Calculated properties

AlAu (P21/m), 0.2 at.% excess Au, cell with β = 92°
functional: PBEsol + dilute-defect thermodynamics
remark: the same calculation in r2SCAN missed its lab check on diffusion in compounds
effective activation energy at 300 °C of diffusion by the Al vacancy, formation plus migration (across (001)): 1.38 eV
effective activation energy at 300 °C of diffusion by the Au interstitial, formation plus migration (across (001)): 2.19 eV